Calculated properties

## Ca$_{2}$BiSbO$_{6}$ (R$\bar{3}$)
vdW-DF results
lowest optical phonon at the zone centre (negative if imaginary): 112.4 cm⁻¹

## Si$_{4}$GeSn$_{3}$ (Pmm2), P = 2 GPa
r2SCAN meta-GGA results
lowest optical phonon at the zone centre (negative if imaginary): 66.59 cm⁻¹

## GeSi$_{5}$C$_{2}$ (Amm2)
r2SCAN meta-GGA results
lowest optical phonon at the zone centre (negative if imaginary): 92.89 cm⁻¹

## TeO$_{3}$ (Pnna)
r2SCAN meta-GGA results
lowest optical phonon at the zone centre (negative if imaginary): 56.65 cm⁻¹
mean lattice thermal conductivity at 300 K: 22.82 W/(m K)
mean lattice thermal conductivity at 300 K with a single isotope of each element: 23.40 W/(m K)

## cinnabar-type CdTe (P3$_{1}$21), ε_[1$\bar{1}$00] = -0.5%, uniaxial
r2SCAN meta-GGA results
lowest optical phonon at the zone centre (negative if imaginary): 16.55 cm⁻¹

## Ti$_{4}$VC$_{4}$ (I4/m), lattice fixed to that of Ti$_{4}$HfC$_{4}$
GGA-PBEsol results
lowest optical phonon at the zone centre (negative if imaginary): 215.3 cm⁻¹

## B2 CoAl (Pm$\bar{3}$m), biaxially strained by +2% in the (111) plane
r2SCAN meta-GGA results
lowest optical phonon at the zone centre (negative if imaginary): 315.7 cm⁻¹

## MgV$_{2}$O$_{6}$ (C2/m), -2.4% biaxial strain in (010), no Poisson relaxation
GGA-PBEsol results
lowest optical phonon at the zone centre (negative if imaginary): 112.7 cm⁻¹